Computed values

crystal  space group  system  functional  remark  result  observed
tetragonal Hf2Nb2Cu  I4/mmm, #139  -  PBEsol  -  bulk modulus 144 GPa  -
trigonal W3SSe5  P3m1, #156  -  rVV10  -  ΔEf -0.28 eV atom⁻¹  -
WAlO4  Cmmm  -  HISS  -  lowest optical-branch frequency at the BZ center (negative for an imaginary mode) 172.3 1/cm  -
half-Heusler ErPtBi  -  fixed ErPtSb cell  r2SCAN  -  total magnetic moment per atom 0.98 Bohr magnetons per atom  -
cubic Mg4AlNbO8  F-43m, #216  -  PBEsol  doubtful  average electron effective mass 2.71 m_0  -
orthorhombic Ti5Mo3  Cmmm, #65  -  HSE06  -  calculated bandgap energy 0.00 eV  Ti0.625Mo0.375 (alloy, bcc, Im-3m): band gap = 0 eV (a metal, no gap)
orthorhombic CsKCaBrI3  Imm2, #44  fixed CsRbCaBrI3 cell  PBEsol  without LO-TO splitting  top zone-centre optical mode 217 1/cm  -
monoclinic Cs2MgPbSe2S2  C2, #5  -  HSE06  -  ΔEf -0.97 eV atom⁻¹  -